DFT results

When In (phase not stated) is measured, the work function is 4.12 eV (polycrystal or average over low-index faces). PBEsol predicts that the (110) surface of In (Im-3m) (10.8 Å film) has a workfunction of 3.83 eV.

PBEsol gives a (111)-oriented surface of L12 AlFe$_{3}$ (thickness t = 4.2 Å) a workfunction of 4.92 eV.

BLYP gives a (001)-oriented surface of LiCd (Fd$\bar{3}$m) (thickness t = 11.3 Å) a workfunction of 3.05 eV.

PBEsol predicts that a film with its surfaces parallel to the (001) planes of WGeSi (film thickness ca. 12 Å, Miller indices {101} in the underlying tetragonal lattice, Ta substitution at the outermost Ge positions) has a workfunction of 3.70 eV.

PBE+rVV10L+U predicts that an isolated sheet of V$_{3}$CrO$_{4}$Br$_{4}$ (remark: doubtful: the run may have ended in a false, metastable or unconverged electronic or spin state) has a workfunction of 5.55 eV.

LDA gives an isolated sheet of Fe$_{2}$AsCl (P4mm) (2-layer-thick film) (remark: doubtful) a workfunction of 5.38 eV.

rev-vdW-DF2 predicts that a (010)-oriented surface of ordered Hf$_{0.5}$Ti$_{1.5}$N (Amm2) (thickness t = 10.4 Å) has a workfunction of 3.67 eV.

r2SCAN predicts that a (010)-oriented surface of ordered TiNiGe$_{0.5}$Si$_{0.5}$ (P2$_{1}$/m) (thickness t = 3.7 Å) has a workfunction of 4.48 eV.